Calculated properties

| compound | system | functional | remark | result |
|---|---|---|---|---|
| amorphous In-Ga-Zn-O (In:Ga:Zn = 1:1:2) | O atom (bonded to 2 In, 1 Ga and 1 Zn at 1.85 to 2.44 Å), quenched structure 1, no defects | LAK on r²SCAN geometries | such values missed their lab check; a learned potential made the glass | C_Q(¹⁷O) -2.15 MHz |
| non-crystalline InGaZnO4 | O atom (bonded to 2 Ga and 1 Zn; 2.92 Å from the defect) at interstitial H (charge -1; as H on metal; nearest metals Zn at 1.6 Å, In at 2.0 Å, Zn at 2.5 Å, Zn at 2.5 Å and Ga at 3.0 Å) | DFT-r2SCAN | such values missed their lab check; a learned potential made the glass; usually not the lowest form at this charge | C_Q(¹⁷O) 5.42 MHz; ηQ 0.79 |
| amorphous In-Ga-Zn-O (In:Ga:Zn = 4:1:1) | O atom (bonded to 2 In and 1 Ga; to 2 In, 1 Ga and 1 Zn without the defect; 3.52 Å from the defect) at interstitial H (charge +1; as a hydroxyl; nearest metals Zn at 2.3 Å, In at 2.6 Å, Ga at 2.7 Å, In at 2.7 Å and In at 2.9 Å) | DFT-r2SCAN | such values missed their lab check; a learned potential made the glass; includes a lasting rearrangement of the glass | C_Q(¹⁷O) 4.33 MHz; ηQ 0.26 |
| amorphous In-Ga-Zn-O (In:Ga:Zn = 1:1:4) | O atom (bonded to 1 In and 2 Ga at 1.83 to 2.18 Å), quenched structure 4, no defects | HSE06 on r²SCAN geometries | such values missed their lab check; a learned potential made the glass | C_Q(¹⁷O) 5.04 MHz |
| amorphous Ga-Zn oxide (Ga:Zn = 1:1) | O atom (bonded to 3 Ga at 1.85 to 1.87 Å), defect-free, quenched sample 2 | DFT-r2SCAN | such values missed their lab check; a learned potential made the glass | C_Q(¹⁷O) 4.82 MHz; ηQ 0.65 |
| amorphous In-Ga-Zn-O (In:Ga:Zn = 2:1:1) | O atom (bonded to 1 Ga and 3 Zn; 3.65 Å from the defect) at interstitial H (charge +1; as a hydroxyl; nearest metals Zn at 2.5 Å, Ga at 2.5 Å, In at 2.6 Å, Ga at 2.7 Å and In at 2.8 Å) | HSE06 on r²SCAN geometries | such values missed their lab check; a learned potential made the glass | C_Q(¹⁷O) 3.73 MHz |
| amorphous In-Ga-Zn-O (In:Ga:Zn = 4:2:3) | O atom (bonded to 2 In and 1 Ga; to 2 In and 2 Ga without the defect; 2.04 Å from the defect) at an O vacancy (charge +2; the missing O was bonded to 2 In, 1 Ga and 1 Zn; nearest metals Zn at 2.0 Å, In at 2.3 Å, In at 2.4 Å, Ga at 2.5 Å and Ga at 2.7 Å) | HSE06 on r²SCAN geometries | such values missed their lab check; a learned potential made the glass | C_Q(¹⁷O) 5.28 MHz |
| amorphous In-Ga-Zn-O (In:Ga:Zn = 2:1:3) | O atom (bonded to 2 In and 2 Zn; 2.65 Å from the defect) at an O vacancy holding one H (charge -1; as H on metal; the missing O was bonded to 1 In, 1 Ga and 2 Zn; nearest metals In at 1.9 Å, Ga at 1.9 Å, Zn at 2.4 Å, Zn at 2.4 Å and Zn at 3.4 Å) | HSE06 on r²SCAN geometries | such values missed their lab check; a learned potential made the glass; it may ionize in a larger cell; metals trap two of the electrons, and in HSE06 such forms are almost never as stable as charge +1 | C_Q(¹⁷O) 2.63 MHz |
| amorphous In-Ga-Zn-O (In:Ga:Zn = 3:1:1) | O atom (bonded to 2 In and 1 Ga; 3.20 Å from the defect) at interstitial H (charge -1; as H on metal; nearest metals In at 1.8 Å, Ga at 1.9 Å, In at 2.8 Å, In at 3.0 Å and In at 3.2 Å) | LAK on r²SCAN geometries | such values missed their lab check; a learned potential made the glass; usually not the lowest form at this charge | C_Q(¹⁷O) 3.65 MHz |
| amorphous Ga-Zn oxide (Ga:Zn = 5:1) | O atom (bonded to 2 Ga and 1 Zn; 2.57 Å from the defect) at an O vacancy holding two H (charge +2; as one H on metal and a hydroxyl; the missing O was bonded to 3 Ga; nearest metals Ga at 1.8 Å, Ga at 1.9 Å, Ga at 2.2 Å, Ga at 3.4 Å and Ga at 3.7 Å) | LAK on r²SCAN geometries | such values missed their lab check; a learned potential made the glass | C_Q(¹⁷O) 4.25 MHz |
| amorphous indium zinc oxide with an atomic In:Zn ratio of 5:1 | O atom (bonded to 3 In; 2.98 Å from the defect) at interstitial H (charge +1; as a hydroxyl; nearest metals In at 2.5 Å, In at 2.7 Å, In at 2.8 Å, In at 2.8 Å and In at 2.9 Å) | HSE06 on r²SCAN geometries | such values missed their lab check; a learned potential made the glass | C_Q(¹⁷O) 3.52 MHz |
| amorphous Ga2O3 | O atom (bonded to 3 Ga; 3.02 Å from the defect) at an O vacancy holding one H (charge -1; as H on metal; the missing O was bonded to 3 Ga; nearest metals Ga at 1.6 Å, Ga at 1.6 Å, Ga at 2.1 Å, Ga at 3.3 Å and Ga at 3.4 Å) | LAK on r²SCAN geometries | such values missed their lab check; a learned potential made the glass; metals trap two of the electrons, and in HSE06 such forms are almost never as stable as charge +1 | C_Q(¹⁷O) 6.00 MHz |